HSE06@PBE gives K2AgGaCl6 (Fm-3m) (-1.5% biaxial strain in the (111) plane) a calculated E$_{g}$ (direct) of 2.041 eV.
Experiment gives SiC (cubic, F-43m) a smallest direct gap of 6.0 eV (300 K). HSE06 predicts that 2H-SiC (P63mc) (started as wurtzite) has a calculated E$_{g}$ (direct) of 5.019 eV.
PBE predicts that Hf$_{4}$ZrCN$_{4}$ (R3m, No. 160) (+1.2% uniaxial strain parallel to [1-100]) has a unit-cell parameter a of 3.263 Å, a length of lattice vector c of 39.41 Å, a D$_{calc}$ of 12.06 g/cm3, an avg. NN distance r$_{NN}$ of 2.267 Å, a shortest Zr–neighbor distance in the first coordination shell of 2.305 Å and a distance from Zr to its farthest first-shell neighbor of 2.372 Å.
rev-vdW-DF2 gives ordered GeS$_{0.25}$Se$_{0.75}$ (Pm, No. 6) (biaxially strained by -3% in the (001) plane, cell otherwise fixed) an avg. NN distance r$_{NN}$ of 2.525 Å, a shortest Ge–neighbor distance in the first coordination shell of 2.443 Å and a distance from Ge to its farthest first-shell neighbor of 2.613 Å.
r2SCAN predicts that Zn2GaIn3O8 (R-3m) (-2.4% biaxial strain in the (0001) plane) has a cell volume per atom of 11.8 Å³ per atom.
LDA gives a nanosheet of ordered InTe$_{0.5}$Se$_{0.5}$ (remark: doubtful) an EA of 4.33 eV.
PBE predicts that ScAg$_{3}$C (Pm-3m, No. 221) has a DOS within ~0.2 eV of E$_{F}$ of 0.891 states/eV per atom.
PBEsol gives RbMg4ScAs4 (P2/m) (+3% biaxial strain in the (001) plane) (remark: doubtful) a m$_{e}$* of 0.42 m_e.
SevenNet-l3i5 (machine-learned potential) predicts that Th$_{5}$Sn$_{3}$ (P6$_{3}$/mcm, No. 193) has a Hill-averaged shear modulus G$_{H}$ of 17.86 GPa, a Young's modulus (Voigt–Reuss–Hill average) of 49.12 GPa, a C$_{11}$ of 100.6 GPa, a C$_{12}$ of 62.83 GPa, a C$_{13}$ of 43.63 GPa and a C$_{33}$ of 94.46 GPa.
rev-vdW-DF2 predicts that TaSi$_{6}$C$_{5}$Ge$_{2}$ (R3m, No. 160) has a cell volume per atom of 13.5 Å³ per atom.
LDA gives ordered Ge$_{0.375}$Si$_{0.625}$ (Cm, No. 8) (at p = 2 GPa) a cell volume per atom of 20.2 Å³ per atom.
SevenNet-l3i5 (machine-learned potential) predicts that GeSnSi$_{4}$N$_{8}$ (P1, No. 1) has a wavenumber of the lowest-lying optical phonon at the Brillouin zone centre (negative if imaginary) of 127.6 1/cm.